Calculated properties

B2GP-PLYP-D3(BJ)//ωB97X-D3(BJ) gives the gas-phase dissociation WOCl4(OMe2) → WOCl4 + Me2O (remark: not checked against measurements) a bond cleavage energy at 0 K of 0.81 eV.

DFT-PBEsol gives zinc on the molybdenum site at a pure edge dislocation with Burgers vector along ⟨100⟩ in cubic molybdenum [#229] (Burgers vector b = ⟨100⟩, ξ = ⟨011⟩, glide on (011), linear defect density of 1 per 8.9 Å) a bulk value of the shortest Zn bond length of 2.74 Å and a Löwdin atomic charge on Zn (bulk) of 1.06 e.

RPBE on r2SCAN geometries gives Mo on Al's site at the antiphase boundary on (110) in NiAl [Pm-3m] (with a shift of 1/2[1-11], after sliding sideways from the ideal structure) (remark: not checked against measurements) a segregation energy at the site closest to the fault plane (negative = bound) of -0.321 eV.

r2SCAN with semicore states gives a Ga atom (bonded to 4 O at 1.80 to 1.86 Å) in amorphous indium gallium zinc oxide with an atomic ratio of In:Ga:Zn = 1:4:1 (no defects, quench #1) (remark: such values missed their lab check; a learned potential made the glass) a ⁷¹Ga quadrupole coupling constant (C_Q) of 12.7 MHz.

r2SCAN+rVV10 gives a Hf atom (in C9H17HfN2; bonded to 2 N and 5 C, and to 3 O of the surface) of the adsorbed product of the step HfCp(NMe2)3 → Hf(C5H5)(NMe2)2* + NMe2* on clean (-111)-oriented monoclinic HfO2 surface (areal coverage of 0.76 per square nanometer) (remark: the product may have lower forms) a shortest Hf–N bond length of 2.24 Å, a distance from Hf to its farthest bonded N neighbor of 2.25 Å, a shortest Hf–C bond length of 2.53 Å, a distance from Hf to its farthest bonded C neighbor of 2.55 Å, a minimum Hf–O bond distance to the substrate of 2.00 Å and a largest Hf(adsorbate)–O(surface) bond distance of 2.49 Å.

r2SCAN+rVV10//rev-vdW-DF2 gives the reaction RuCp(CO)2* → RuCp(CO)* + CO* on Ru(0001) (remark: this method puts whole depositions too far uphill) a reaction energy relative to isolated adsorbed species, without coadsorbate interactions of -0.04 eV.

DFT-PBEsol gives rock-salt MgO with 8 Be for Mg in 16 formula units (lowest arrangement found, stress-free, space group P1, pseudocubic axes a ≤ b ≤ c, single domain at 0 K and fixed strain) (remark: not checked against measurements; the rock-salt cell is probably only metastable; the rock-salt cell is far from its ideal form; r2SCAN+rVV10 misses the rise in permittivity seen in real (Be,Mg)O films) a relative permittivity εr in the a direction from the D–E chord between ±1 MV/cm of 10.0, an induced polarization along the a axis at 1 MV/cm for the stiffer field polarity of 0.79 μC/cm², an energy storage density at 1 MV/cm along the a axis, in the stiffer sense of 0.40 J/cm³, a P_ind at 1 MV/cm along the more polarizable of +a and −a of 0.81 μC/cm² and a volumetric energy density on charging to 1 MV cm⁻¹ in the dielectrically softer sense along a of 0.40 J/cm³.

PBEsol on rescaled r2SCAN geometries gives a free-standing 0.67 nm thick (100) film of NbP [I41md] (4 atomic layers, 300 K, current along [010]) (remark: not checked against measurements) a ballistic conductance per unit width of 4.16 G₀/nm, an area-specific ballistic conductance G_bal/A of 0.485 ×10¹⁵ S/m², a ballistic G/A as a fraction of the bulk value of 7.53 and a (σ/τ)/(σ/τ)_bulk at equal constant τ of 4.41.

DD-PBE0 on HSE06 geometries predicts that Al_Si in quartz (silica) [#154] (charge +1, spin 1, about C2 symmetry, nucleus: Si with 4 O at 1.60 to 1.61 Å, 3.73 Å from the atom with the most spin, mean of 2 alike) (remark: HSE06, which gave the structure, may spread the hole too far; the isotropic part lacks core polarization) has an isotropic HFCC of ²⁹Si of 1.01 MHz and an anisotropic ²⁹Si hyperfine constant b (A∥ = a + 2b) of -0.23 MHz.

HSE06 on r2SCAN geometries gives a Zn atom (bonded to 4 O; 3.60 Å from the defect) at an O vacancy holding one H (charge -1; as H on metal; the missing O was bonded to 4 Zn; nearest metals Zn at 1.1 Å, Zn at 1.6 Å, Zn at 2.2 Å, Zn at 3.2 Å and Zn at 3.3 Å) in amorphous In-Ga-Zn oxide (In:Ga:Zn = 1:1:4) (remark: such values missed their lab check; a learned potential made the glass; metals trap two of the electrons, and in HSE06 such forms are almost never as stable as charge +1; includes a lasting rearrangement of the glass; the sign means little, as η is near 1) a ⁶⁷Zn quadrupole coupling C_Q (eQV_zz/h) of 28.2 MHz.

PW6B95-D3(BJ)//ωB97X-D3(BJ) (ωB97X-V for some structures) gives the gas-phase oxidative addition Ru(PhEt) + HCl → RuH(PhEt)Cl (PhEt: ethylbenzene) (remark: the same calculation in ωB97M-V missed its lab check on transition metals' reaction enthalpies) a heat of reaction ΔH at 298 K of -232.9 kJ/mol.

HSE06 on r2SCAN geometries predicts that an O atom (bonded to 2 In, 1 Ga and 1 Zn; to 2 In and 1 Zn without the defect; 3.97 Å from the defect) at interstitial H (charge -1; as H on metal; nearest metals Zn at 1.6 Å, In at 2.0 Å, Zn at 2.5 Å, Zn at 2.5 Å and Ga at 3.0 Å) in InGaZnO4 in the amorphous phase (remark: such values missed their lab check; a learned potential made the glass; usually not the lowest form at this charge; the sign means little, as η is near 1) has a ¹⁷O QCC (C_Q) of 2.05 MHz.

ωB97X-D3(BJ) predicts that the transition state for gas-phase ligand exchange between SiH2Cl2 and Al(CH3)3 to give SiHCl2CH3 and AlH(CH3)2 (on the S = 0 spin surface) has a breaking Si–H bond length of 1.59 Å, an order of the breaking silicon-hydrogen bond from Mayer analysis of 0.55, a breaking Al–C bond length of 2.09 Å, an order of the breaking aluminum-carbon bond from Mayer analysis of 0.60, a d(Si–C) of the forming bond of 2.20 Å and a BO_Mayer(Si–C) of the forming bond of 0.60.

hybrid DFT (HSE06) gives an O vacancy near the interface of amorphous HfO2 on amorphous SiO2 (2.7 Å into the amorphous HfO2 from interface 1, total charge 0, reaction: the O vacancy + H2 → 2 H on its cations) (remark: one path at one site in one model; an end point may not be fully relaxed; more than one step, with one saddle converged; the path dips below its end; not checked against measurements) a reverse barrier of 2.75 eV.

ωB97M-V/SMD//B3LYP-D4 predicts that the second transition state in the aqueous cleavage of the Si-N bond of Si(NH2)(OH)2-NHSiH3 (a cluster model of silicon nitride) by water (helped by H3PO4) (3 further explicit waters, etchant at 1 mol/L, associative path; at this point: H transfer) has a Si(central)–N(leaving) Wiberg index of 0.71, a charge of the central Si in Knizia's intrinsic atomic orbital scheme of 1.81 e and a q_IAO(leaving N) of -1.17 e.

r2SCAN-D4/SMD//B3LYP-D4 predicts that the aqueous reaction HF + H8OSi4 (SMILES O[SiH]1[SiH2][SiH2][SiH2]1) → SiHF(OH)(SiH2SiH2SiH3) (undissociated molecules at 1 mol/L in pure water, no explicit solvent) (remark: checked against only a few measurements; the continuum hydrates HF too weakly) has a Gibbs free energy of reaction at 25 °C of -157.0 kJ/mol.

DFT (r2SCAN) predicts that Σ3 (441)/(225)[1-10] ATGB in fcc Rh has a r_max of interstitial sites (site centre to nearest nucleus) of 2.04 Å.

hybrid DFT (HSE06) predicts that near-interfacial V_O in an amorphous Al2O3/InGaZn4O7 bilayer, both layers amorphous (2.2 Å into the amorphous InGaZn4O7 from interface 1, total charge +1, reaction: H in the O vacancy → the vacancy + H on a nearby anion) (remark: one path at one site in one model; not checked against measurements) has a forward activation energy of 1.58 eV, a reverse barrier of 1.62 eV and a reaction energy (negative = exothermic) of -0.04 eV.

PW6B95-D3(BJ)//ωB97X-D3(BJ) gives the gas-phase ligand-exchange reaction MoOF4 + AlH3 → MoH(O)F3 + AlH2F (remark: not checked against measurements) a heat of reaction ΔH at 298 K of -76.7 kJ/mol.

LAK on r2SCAN geometries gives an O atom (bonded to 2 In and 1 Ga; 2.62 Å from the defect) at interstitial H (charge -1; as H on metal; nearest metals In at 1.8 Å, In at 2.0 Å, In at 2.4 Å, In at 3.2 Å and In at 3.6 Å) in amorphous indium gallium zinc oxide with an atomic ratio of In:Ga:Zn = 4:1:1 (remark: such values missed their lab check; a learned potential made the glass; the structure isn't a minimum in HSE06; usually not the lowest form at this charge; includes a lasting rearrangement of the glass) a ¹⁷O QCC (C_Q) of 4.68 MHz.

DFT (r2SCAN) gives Zn_C in 4H-silicon carbide (at the 2b Wyckoff position with 4 Si nearest neighbours, average distance 1.88 Å) a Zn–C nearest-neighbour bond length for charge +4 of 2.14 Å, an off-center distance of the Zn dopant, charge state +4 of 1.30 Å, a Zn–Si nearest-neighbour bond length for charge -1 of 2.10 Å, an off-center distance of the Zn dopant, charge state -1 of 0.05 Å, a Zn–Si nearest-neighbour bond length for charge -2 of 2.08 Å and an off-center distance of the Zn dopant, charge state -2 of 0.01 Å.

DFT-PBEsol predicts that polar orthorhombic (Pca21) Hf0.5Zr0.5O2 with Ce on 9.38% of the cation sites (zero pressure, single Zr15Hf14Ce3O64 SQS realization, lowest switching path found with all atoms free to move independently, 32 f.u.) (remark: not checked against measurements; may be too low; the saddle is unconfirmed) has a ferroelectric switching barrier of 36.5 meV per formula unit.

PBEsol on rescaled r2SCAN geometries gives an isolated 1.78 nm thick (111) slab of cubic iridium [#225] (thickness: 8 atomic layers, top-side adsorbate: ordered H at 7.8 atoms/nm², temperature: 300 K, transport direction: [1-21]) (remark: not checked against measurements) a ballistic Landauer conductance per unit width at μ − EF = -0.2 eV of 35.2 G₀/nm, a ballistic Landauer conductance per unit width at μ − EF = -0.1 eV of 34.6 G₀/nm, a ballistic Landauer conductance per unit width at μ − EF = +0.1 eV of 32.8 G₀/nm and a ballistic Landauer conductance per unit width at μ − EF = +0.2 eV of 34.6 G₀/nm.

r2SCAN on r2SCAN+rVV10 geometries gives a surface Zn atom (bonded to 3 O, and to S of the adsorbate; 1.1 Å below the adsorbate-free surface's top heavy atom) beside reacted H2S (split into SH (on Zn) and H (on O)) on hydroxylated wz-ZnO(0001) (5.6 μ-OH nm⁻²) (areal coverage of 0.92 per square nanometer) (remark: the slab has an unscreened polarization field; other products may be lower) a ground-state Bader charge of Zn of 1.18 e and a final-state Bader charge of Zn, including the core-hole charge of 1.73 e.